DFT results

a shorted capacitor of tetragonal (P4mm) PbZr0.5Ti0.5O3 (001) between Rh(001) electrodes, 17 cation planes thick, ending in PbO, ordered alloy, fcc Rh strained to fit the film, single domain, planes counted from the interface that the polarization points away from; r2SCAN+rVV10 (remark: not checked against measurements; the electrode is strained by up to 6.0%; an interface reacted); local density of states at the Fermi energy in cation plane 13 5.6e-05 per eV per cation; local density of states at the Fermi energy in cation plane 14 0.00069 per eV per cation; local density of states at the Fermi energy in cation plane 15 0.0031 per eV per cation; local density of states at the Fermi energy in cation plane 16 0.028 per eV per cation; local density of states at the Fermi energy in cation plane 17 0.17 per eV per cation
short-circuited Ag(001)/PbZr0.5Ti0.5O3(001)/Ag(001) capacitor with a tetragonal P4mm film, 16 cation planes thick, ending in (Zr,Ti)O2 below and PbO above, ordered alloy, fcc Ag strained to fit the film, single domain, polarized toward the top interface, planes counted from the interface that the polarization points away from; r2SCAN+rVV10 (remark: not checked against measurements); local density of states at the Fermi energy in cation plane 13 0.00069 per eV per cation; local density of states at the Fermi energy in cation plane 14 0.0023 per eV per cation; local density of states at the Fermi energy in cation plane 15 0.014 per eV per cation; local density of states at the Fermi energy in cation plane 16 0.089 per eV per cation
a shorted capacitor of tetragonal (P4mm) PbTiO3 (001) between Ir(001) electrodes, 16 cation planes thick, ending in TiO2 below and PbO above, fcc Ir strained to fit the film, abrupt single-domain model, polarized toward the top interface, planes counted from the interface that the polarization points away from; r2SCAN+rVV10 (remark: not checked against measurements); local density of states at the Fermi energy in cation plane 13 0.00092 per eV per cation; local density of states at the Fermi energy in cation plane 14 0.0022 per eV per cation; local density of states at the Fermi energy in cation plane 15 0.018 per eV per cation; local density of states at the Fermi energy in cation plane 16 0.097 per eV per cation